First-principles data

Q: What does PBEsol give for the band of the O-H stretch of OH bonded to Mg and Si (one mode per cell) at the reacting site after the step O-SiMe3* + MgCp2 → O-Mg(C5H5)* + Si(C5H5)Me3 (earlier: SiMe3(NMe2) binds at O-H and loses NMe2 as HNMe2) on SiO2(101) (α-cristobalite, 4.9 single silanols/nm²) (in-plane cell area of 1.6 nm²) (remark: not checked against measurements; the product may have lower forms; rough, from few k-points)?
A: The infrared intensity (per cell, summed over both in-plane directions) is 53 km/mol.